aqueous [Y(C2H5O7P2)(OH)(H2O)6]⁻, dodecahedral, singlet, ligand bound by 1 phosphoryl O, protonated at alcohol O and phosphoryl O; ligand, in any protonation state: 1-hydroxyethane-1,1-diphosphonate | B3LYP-D4/C-PCM with no outer waters | bond length from Y to the ligand's phosphoryl O: 2.263 Å | Y–O distance to the hydroxido ligand: 2.207 Å | shortest Y–O(water) distance: 2.423 Å | d_max(Y–OH2): 2.546 Å